Calculated properties

Formula & System & Functional & Remark & Transition-state energy (relative to the separated reactants) [eV] & Shift of the transition-state energy by the inhibitor (inhibited less uninhibited surface, each at its best site) [eV] \\
\hline
pristine W(110) & reaction Mo(CO)6 → Mo(CO)5* + CO* at a full inhibitor layer of (dimethylamino)trimethylsilane (bound by SiMe3(NMe2) → SiC5H14N* + ½ H2; 2.0 per nm²), 1.48 nm² cell & optB88-vdW//r²SCAN+rVV10 & not checked against measurements; from a constrained structure, not a true saddle; the inhibitors move aside, over an unknown barrier; the top may be a constrained point on the way into the layer & -0.34 & 4.16 \\